HSE06 ΔSCF on r2SCAN geometries gives tungsten on the hafnium site next to a hafnium-site vacancy (WHf–VHf) in HZO (HfZrO4) [Pc] (polar orthorhombic phase, Hf and Zr in alternate (001) planes, charge -2, atom: W with 7 O at 1.77 to 2.23 Å, part of the defect) (remark: such values missed their lab check, which had only other elements) a core-level W 4f binding-energy shift (relative to W on Hf's site at charge +2) of -0.71 eV.